Calculations on a C atom (in C2H6N; bonded to 3 H and N; one of 2 alike) of reacted Ta(NMe2)5 (split into C8H24N4Ta (on Ge) and C2H6N (on Ge)) on p(2×2) asymmetric-dimer reconstruction of clean Ge(100) (0.78 nm⁻² coverage) with HSE06 ΔSCF on r2SCAN+rVV10 geometries (remark: its lab check passed, but had no case like this; other products may be lower) yield an EB(C 1s) (adsorbate-free surface E_vac = 0, calibrated to one experimental line) of 289.92 eV.
Calculations on the reaction O-H* + Y(MeCp)3 → O-Y(MeCp)2* + MeCpH (first ligand exchange) on hydroxylated Al2O3(0001) of the α phase, with 15.3 bridging OH groups per nm² (lateral cell size 1.37 nm²) with transition-state theory on r2SCAN+rVV10 (remark: this method missed its lab check on barriers) yield a lg(k/s⁻¹) for passage over the barrier from the adsorbed state at 100 °C of -3.1, a lg(k/s⁻¹) for passage over the barrier from the adsorbed state at 200 °C of 0.3, a lg(k/s⁻¹) for passage over the barrier from the adsorbed state at 300 °C of 2.5 and a lg(k/s⁻¹) for passage over the barrier from the adsorbed state at 400 °C of 4.1.
Calculations on Li on the Ta site in orthorhombic Ta3N5 (4c site, 6-fold coordinated by nitrogen, average site–N distance 2.08 Å) with r2SCAN with HSE06 band edges (remark: a further charge may be stable) yield a max. stable charge state q of 2 e.
Calculations on Hf on the Cd site in Mg3CdTe4 (#215) (chemically ordered alloy) with G₀W₀@r2SCAN + r2SCAN+rVV10 relaxation energies (remark: spin-orbit coupling matters here, and is left out; less sure for a partly filled d or f shell; the host's gap may be too narrow; not converged with the cell's size; not checked against measurements) yield a (2+/+) defect level above the top of the valence band of 1.88 eV.
Calculations on the etch step SOCl2(g) → 2 Cl (each on 1 In) + SO (on 1 In and 1 P) (SOCl2 breaking its S-Cl bond) on bare InP(110) (1.47 nm² cell) with r2SCAN+rVV10 (remark: not checked against measurements; a lower path may exist) yield an activation barrier relative to the adsorbed state of 0.08 eV, a transition state energy with respect to the separated reactants of -0.52 eV, an Ea,rev of 1.85 eV and an overall energy barrier (largest energy rise from any state to any later state) of 0.08 eV.
Calculations on gaseous In(C5Me5)Me (name: methyl(pentamethylcyclopentadienyl)indium) with G0W0@ωB97X-D3(BJ)//ωB97X-D3(BJ) (remark: not checked against measurements) yield an electron binding energy of occupied level 1, numbered downward from the highest with degenerate levels taken together of 6.1 eV, an electron binding energy of occupied level 2, numbered downward from the highest with degenerate levels taken together of 7.5 eV, an electron binding energy of occupied level 3, numbered downward from the highest with degenerate levels taken together of 8.1 eV, an electron binding energy of occupied level 4, numbered downward from the highest with degenerate levels taken together of 9.5 eV, an electron binding energy of occupied level 5, numbered downward from the highest with degenerate levels taken together of 10.4 eV and an electron binding energy of occupied level 6, numbered downward from the highest with degenerate levels taken together of 11.4 eV.
Calculations on an Au interstitial in In4AsP3 (#215) (chemically ordered alloy) with DD-RSH-CAM + a hydrogenic model with r2SCAN's band mass (remark: a lower state may be missing; spin-orbit coupling matters here, and is left out; less sure for a partly filled d or f shell; this method missed its lab check) yield a (+/0) defect level above the top of the valence band of 1.18 eV and a (+/0) defect level below the bottom of the conduction band of 0.00 eV.
With r²SCAN, we obtain for W5Si3 (#140) (W5Si3-type, (110)[1-11] shear, other stress components relaxed) a shear-induced dilatation at 1.4% shear strain of 0.0 %, a shear-induced dilatation at 3.5% shear strain of 0.1 %, a shear-induced dilatation at 7% shear strain of 0.3 %, a shear-induced dilatation at 10.5% shear strain of 0.8 %, a shear-induced dilatation at 14% shear strain of 1.4 % and a shear-induced dilatation at 17.5% shear strain of 2.1 %.
Calculations on an Ir interstitial in α-quartz SiO2 (#154) (charge +2, spin 1/2, about C1 symmetry, nucleus: Si with 4 O at 1.58 to 1.68 Å, 2.94 Å from the atom with the most spin) with PBEsol on HSE06 geometries yield a site spin magnetisation (Voronoi-cell integration) of 0.001 electrons.
With B3LYP-D4/C-PCM with no outer waters, we obtain for [AsO(C2H3O2)2(OH)2]⁻ dissolved in water (trigonal bipyramidal, singlet, ligand bound by 2 carboxyl O; ligand, in any protonation state: acetate) an O–H bond length for the most positively charged H of 1.007 Å, a zero-point energy correction of 349.6 kJ/mol and a coordination number of As of 5.
Calculations on a Ga atom (bonded to 4 O; 2.34 Å from the defect) at interstitial H (charge -1; as a hydroxyl; nearest metals Ga at 2.3 Å, Ga at 2.4 Å, Ga at 2.6 Å, Zn at 2.7 Å and Ga at 3.1 Å) in amorphous Ga-Zn oxide (Ga:Zn = 5:1) with HSE06 on r2SCAN geometries (remark: such values missed their lab check; a learned potential made the glass; metals trap two of the electrons) yield a ⁷¹Ga quadrupolar coupling constant C_Q of 17.6 MHz.
With rev-vdW-DF2, we obtain for the reaction RhCp(CO)2* → Rh(cyclo[CCHCHCHCH])(CO)2* + H* on Rh(211) precovered with 1.7 (Cp) per nm² (lateral cell area: 1.78 nm²) (remark: this method missed its lab check on clean surfaces' barriers; the layer rearranges into a higher form than its reference, and a lower one may exist; an adsorbate's ring lies on the surface, and has nearly left its metal; the search may have missed a lower arrangement of the layer; the barrier may be too low, as DFT didn't follow the whole path; DFT didn't follow the whole path; the saddle is mainly another motion than the bond's breaking) a reaction barrier measured from the adsorbed reactant of 0.64 eV.